compound	space group	system	theory	result
hexagonal Ti7Ni3	P6_3mc	-	r2SCAN	magnetic moment 0.00 Bohr magnetons per atom
rhombohedral Sr2NiZn	R3m	(0001) surface plane, nonmagnetic calculation	r2SCAN+rVV10	E_surf 0.38 J/m^2
V3BO6	Pnma	-	r2SCAN+U	shear elastic modulus 102 GPa; Young's modulus E 262 GPa
Cs2Ni3S4	Fmmm	-	r2SCAN	shear elastic modulus 9 GPa; Young's modulus E 25 GPa